Calculated properties

[r2SCAN ΔSCF on r2SCAN+rVV10 geometries] dehydrated amorphous SiO2 with strained, exposed Si sites and 1.4 free OH/nm², O atom (bonded to C; one of 2 alike) of intact adsorbed CoCp(CO)2, surface coverage 0.69 nm⁻² (remark: not checked against measurements; one small patch, and a learned potential made the glass; the surface is metastable, as it has a lower form; at best metastable, as a reacted form is lower): core-level O 1s binding-energy shift (relative to O bonded to C in gaseous CoCp(CO)2) = 1.09 eV, initial-state part of the O 1s shift (relative to O bonded to C in gaseous CoCp(CO)2) = 1.76 eV, final-state (screening) part of the O 1s shift (relative to O bonded to C in gaseous CoCp(CO)2) = -0.67 eV
[r2SCAN+rVV10 with HSE06 band edges] GaAlSb2 [P-4m2], substitutional lithium impurity at the gallium site, ordered alloy, chemical potentials referenced to the elemental phases (remark: not checked against measurements): formation energy with Fermi level in mid gap = 0.58 eV, most stable charge with Fermi level in mid gap = -2 e
[r²SCAN] hafnium zirconate (HfZrO4) [Cmmm], substitutional copper impurity at the hafnium site: Bader charge of the Cu atom (defect charge 0) = 1.52 e, Bader charge of the Cu atom (defect charge -1) = 1.49 e, Bader charge of the Cu atom (defect charge -2) = 1.28 e, Bader charge of the Cu atom (defect charge -3) = 0.87 e
[LAK on r2SCAN geometries] amorphous Ga-Zn oxide (Ga:Zn = 1:1), O atom (neighbours Ga at 1.82 Å (which has 4 O), Zn at 1.89 Å (3 O), Ga at 1.89 Å (4 O); 2.89 Å from the defect) at an O vacancy (charge +2; the missing O was bonded to 2 Ga and 2 Zn; nearest metals Ga at 1.9 Å, Zn at 2.2 Å, Zn at 2.3 Å, Ga at 3.3 Å and Zn at 3.6 Å) (remark: such values missed their lab check; a learned potential made the glass; includes a lasting rearrangement of the glass): quadrupole coupling C_Q of ¹⁷O = 5.59 MHz, field-gradient asymmetry η = 0.77
[TASK] arsenic vacancy near the interface between HfO2 and Ga-terminated GaAs(001), depth 1.8 Å into GaAs from interface 1 (top cation-terminated GaAs(001)/HfO2 interface), bonded to 4 Ga (remark: one site in one model; one charge is only metastable; includes a wider rearrangement of the stack; not converged with the cell's size; the same calculation in HSE06 missed its lab check): transition level above valence band of GaAs (-1/-2) = 1.81 eV
[PBE0-D3(BJ)/SMD//B3LYP-D4] MoO2(OH)–OMoO2OH + H3O⁺(aq) (Mo–O acid hydrolysis, MoO3 cluster model), +1 explicit H2O, [etchant] = 1 M, hydrolytic route (remark: this method missed its lab check; the change with temperature is unreliable; rough, as its top isn't a saddle; the metal has fewer neighbors than in many solids, so may react far more easily than its film; the metal may hold too few waters; with so few waters the barrier may be far off; ωB97M-V's barriers on metals are below measured ones; forms with a further bridge, which can be much lower, were left out): log10 of the Eyring rate per bond in s⁻¹ (80 °C, 1 mol/L of etchant) = 3.2, log10 of the Eyring rate per bond in s⁻¹ (160 °C, 1 mol/L of etchant) = 3.4
[ωB97M-V//ωB97X-D3(BJ)] the gas-phase protolysis GaH2(CH3) + H2 → GaH3 + CH4 (remark: this method missed its lab check on activation energies): activation enthalpy at 298 K (from separated reactants, singlet path) = 132.6 kJ/mol
[HSE06 on r2SCAN geometries] amorphous In-Ga-Zn oxide (In:Ga:Zn = 1:4:1), Ga atom (bonded to 4 O; 3.80 Å from the defect) at interstitial H (charge -1; as H on metal; nearest metals Ga at 1.7 Å, Zn at 1.9 Å, Ga at 2.5 Å, Ga at 2.6 Å and Ga at 3.2 Å) (remark: such values missed their lab check; a learned potential made the glass; usually not the lowest form at this charge): quadrupole coupling C_Q of ⁷¹Ga = 18.0 MHz
[HSE] SiO2-covered Si(111), Si atom (bonded to 2 O at 1.65 to 1.66 Å and 1 Si at 2.36 Å; 0.0 Å from the defect's centre; 1.4 Å into the amorphous SiO2 from the interface) at a Si dangling bond (backed by two O and one Si) (charge 0; spin moment 1 μB; 1.4 Å into the amorphous SiO2 from the interface) in a stack (remark: one small model of the interface): intrinsic-atomic-orbital (IAO) charge of Si (ground state) = 0.99 e
[r2SCAN molecular dynamics] rearranged amorphous Si3N4 with NH2 and NH groups, one impact of a neutral 25 eV Ne atom, perpendicular impact on a slab at 0 K, lateral offsets of 1.12 Å from N lying 4.2 Å below the uppermost host atom and 0.41 Å from Si lying 5.2 Å below it, depth negative above that atom (remark: one trajectory, not a mean; a learned potential made the glass): kinetic energy of the projectile (at 147.4 fs) = 4.03 eV
[HSE06 on r2SCAN+rVV10 geometries] wurtzite-structure GaN containing 25 at.% zinc and 8.33 at.% molybdenum relative to total cations, σ = 0, Ga32Zn12Mo4N48 SQS (one configuration), lowest path found for P reversal of 48 f.u., no constraint on the path (remark: an electronic state is unsure; a structure has almost no gap, so the k-mesh may be too coarse): calculated band gap (at the transition state) = 0.82 eV
[r2SCAN ΔSCF] zinc-blende InP [F-43m], C on P's site next to a vacancy of P, charge 0, atom: C with 4 In at 2.18 to 2.26 Å, part of the defect (remark: such values missed their lab check; one k-point can split like atoms by about 0.3 eV): core-level C 1s binding-energy shift (relative to C on P's site at charge -1) = 0.40 eV, initial-state part of the C 1s shift (relative to C on P's site at charge -1) = 0.41 eV, final-state (screening) part of the C 1s shift (relative to C on P's site at charge -1) = -0.01 eV
[HSE06 on r2SCAN geometries] amorphous InGaZnO4 (cooled at 3 K/ps), Ga atom (with a share of the trapped electrons; neighbours O at 1.90, 1.98 and 1.98 Å; nearest metal Zn at 2.42 Å; 1.75 Å from the defect) at an O vacancy with one H 2.2 Å away (charge -1; as H on metal; the missing O was bonded to 1 In, 1 Ga and 2 Zn; the metals nearest to the vacant site are Ga at 1.7 Å, Zn at 1.8 Å, Zn at 2.3 Å, In at 2.4 Å and Zn at 2.9 Å) (remark: such values missed their lab check; a learned potential made the glass; metals trap two of the electrons, and in HSE06 such forms are almost never as stable as charge +1): quadrupole coupling C_Q of ⁷¹Ga = -34.2 MHz, field-gradient asymmetry η = 0.85
[r²SCAN] layered hexagonal phase of GaN containing calcium at 16.7% and hafnium at 16.7% of the cation sites, constrained to stay flat, wz (0001) in-plane lattice, ε∥ = 0%, 1 SQS, Ga32Ca8Hf8N48 (remark: not checked against measurements): lattice constant a = 3.355 Å, lattice constant c = 5.073 Å
[DD-PBE0 on HSE06 geometries] theta-aluminium oxide [C2/m], substitutional nitrogen impurity at the oxygen site complexed with a vacant oxygen site, q = 0, S = 1/2, at the O site with 3 Al neighbors (avg. 1.83 Å) and the O site with 4 Al neighbors (avg. 1.93 Å), approximately Cs symmetry (remark: this charge is never the stable one): net spin on all the Al atoms = 0.69 electrons, net spin on all the N atoms = 0.04 electrons, net spin on all the O atoms = 0.27 electrons
[r2SCAN ΔSCF on r2SCAN+rVV10 geometries] uncovered (111) face of copper, surface Cu atom (bonded to 9 Cu, and to O of the adsorbate; 0.1 Å above the adsorbate-free surface's top heavy atom; one of 3 alike) beside intact adsorbed HO2, surface coverage 1.14 nm⁻² (remark: at best metastable, as a reacted form is lower): core-level Cu 2p3/2 binding energy (from the Fermi level, calibrated to one measured line) = 932.42 eV, core-level Cu 2p3/2 binding-energy shift (relative to the substrate's own line) = -0.38 eV, initial-state part of the Cu 2p3/2 shift (relative to the substrate's own line) = -0.28 eV, final-state (screening) part of the Cu 2p3/2 shift (relative to the substrate's own line) = -0.10 eV